perovskite-structured BaTiO3, epitaxial (001) film, 0% in-plane biaxial strain, R3m symmetry by r2SCAN+rVV10 (remark: not checked against measurements) => average Ba bond length 2.829 angstrom, shortest Ba–X bond (X = any bonded atom) 2.769 angstrom, effective coordination number of Ba 11.9, largest deviation of Ba from its ideal lattice site 0.10 angstrom, average Ti bond length 1.952 angstrom, shortest Ti–X bond (X = any bonded atom) 1.878 angstrom
MoC (space group P-6m2, No. 187), vacancy-mediated Co diffusion, occupying the C lattice site, associated with a missing C atom by optB86b-vdW on r2SCAN geometries (remark: the same calculation in r2SCAN missed its lab check) => Ea for diffusion at constant cv 1.68 eV
Si2ON2 (space group Cmc2_1, No. 36), Mg at an interstitial site by r²SCAN (remark: the guest may have taken a host atom's site; this charge state isn't settled) => minimum Mg–O interatomic distance in charge state -3 1.85 angstrom, minimum Mg–O interatomic distance in charge state -4 1.86 angstrom
oxidation of the Ge–Si bond in SiGe (modeled by the cluster GeH2(SiH3)-SiH3) by H2O2 combined with NH3 in aqueous solution, 3 additional explicit water molecules, 1 M preassociated etchant, stepwise oxidation by ωB97M-V/C-PCM//B3LYP-D4 (remark: this method missed its lab check) => ΔG of the reactant complex vs. separated reactants (25 °C) 42.0 kJ mol⁻¹, ΔG_TS1 relative to the sum of the isolated reactants (Si–O bond making, T = 25 °C) 64.2 kJ mol⁻¹, relative Gibbs free energy of Int1 (bond unbroken, 25 °C, separated reactants = 0) 55.5 kJ mol⁻¹, free energy of the second transition state (Ge–Si bond breaking) relative to the isolated reactants at 25 °C 81.6 kJ mol⁻¹, ΔG of IM2 relative to isolated reactants at 25 °C (bond broken, vacated site empty) 54.5 kJ mol⁻¹, ΔG(separated reactants → product complex) at 25 °C -380.4 kJ mol⁻¹
GaAs (space group F-43m), Sn on Ga's site at the intrinsic stacking fault on (111), charge +1, relative to its site in the bulk on the polar fault's lower-energy side by PBEsol on rescaled r2SCAN geometries (VASP) (remark: not checked against measurements; uncertain by about 0.005 eV from the potential step across the fault) => site energy at 0.4 Å from the fault center toward the cation face (hexagonal stacking) -0.035 eV, site energy at 2.9 Å from the fault center toward the anion face (hexagonal stacking) -0.021 eV
F on O's site in amorphous In-Ga-Zn oxide (In:Ga:Zn = 4:2:3), charge -1, as a fluoride ion, with two electrons trapped near it, with F bonded to In at 2.16 Å, In at 2.33 Å, In at 2.35 Å, In at 2.61 Å by r²SCAN (remark: a learned potential made the glass; in a larger cell the conduction band may take its electrons) => harmonic wavenumber of the highest localised defect vibration (host immobilised) 319 1/cm, Bader charge of that F -0.82 e
aqueous Si-O scission with NH3 as the etching species (Si(OH)2F-OSiH3 cluster for SiO2), 3 added explicit waters, c(etchant) = 1 mol/L, along the associative path by ωB97M-V/C-PCM//B3LYP-D4 (remark: this method missed its lab check) => Gibbs free energy of the third intermediate (adduct) relative to the separated reactants at 25 °C 81.7 kJ mol⁻¹, ΔG_TS4 relative to the sum of the isolated reactants (Si-O scission, T = 25 °C) 88.7 kJ mol⁻¹, ΔG(separated reactants → product complex) at 25 °C 33.4 kJ mol⁻¹
baddeleyite-type HfO2, Li at an interstitial site, q = +1 by r²SCAN => separation between lithium and its 4th closest neighboring oxygen atom 2.09 angstrom, bond-stretching force constant k between Li and its 4th closest O atom -0.2 eV/Å², separation between lithium and its 5th closest neighboring oxygen atom 2.16 angstrom, bond-stretching force constant k between Li and its 5th closest O atom -0.6 eV/Å², d(Li–Hf) to the closest Hf atom 2.41 angstrom, bond-stretching force constant k between Li and its nearest Hf neighbor 5.9 eV/Å²